Computed values

When Si4GeSn3 (space group Cmm2) (+3% biaxial strain in the (001) plane) is calculated with HSE, the cell volume per atom is 26.3 A^3/atom. When zinc-blende magnesium selenide (at 1.5 GPa) is calculated with r2SCANh, the computed min. direct gap is 4.018 eV. In the lab, MgSe (zincblende, F-43m) at ambient pressure shows a band gap of 4.0 eV. We ran GGA-PBEsol on the Ti-Au compound TiAu2 (space group I4/mmm) (remark: doubtful: it relaxed to a cell whose proportions differ from the given one's by over 8%) and found that its DOS near EF (about ±0.4 eV) is 0.686 states/eV per atom, its spin polarization ratio near the Fermi energy is 19.99 %, its maximum zone-centre vibrational frequency of the computational cell is 254.3 cm^-1 and its largest atomic spin magnetic moment is 0.252 Bohr magnetons. When AlBP2 (space group P-4m2) is calculated with r2SCAN0, the computed min. direct gap is 2.151 eV. When Hg3Cd3Se5Te (space group P3m1) (-0.5% biaxial strain in the (10-10) plane) is calculated with Stillinger-Weber (force field), the wavenumber of the lowest-lying optical phonon at the Brillouin zone centre (negative if imaginary) is 24.86 cm^-1. When yttrium nickel silicide (YNiSi2) (space group Amm2) is calculated with HSE, the wavenumber of the lowest-lying optical phonon at the Brillouin zone centre (negative if imaginary) is -28.92 cm^-1. We ran r2SCAN+D3(BJ) on chloromagnesite (magnesium dichloride) (+5.4% shear strain between [1-100] and [11-20]) and found that its computed min. direct gap is 6.391 eV. Experiment gives unstrained MgCl2 (R-3m) a band gap of 9.2 eV. We ran PET-MAD-S 1.6 (machine-learned potential) on the Y-Rh-Al-Ga compound Y2Rh4Al3Ga (space group Amm2) and found that its enthalpy of formation is -0.94 eV/atom.